formula, case, theory, remark, shift on doping of the fourth-lowest level into which the conduction band edge splits (majority spin) [eV], spectral weight of the fourth-lowest level into which the conduction band edge splits (majority spin) [%]
4H polytype of SiC (P6₃mc) in which vanadium occupies 1.56% of the silicon sites (7.6×10²⁰ dopants per cm³), "periodically repeated neutral dopants, k site coordinated by 4 C, r2SCAN lattice constants of the pristine host, site symmetry m, no SOC", r2SCAN meta-GGA, "not checked against measurements; another form is close in energy, and other methods may prefer it", 0.063, 33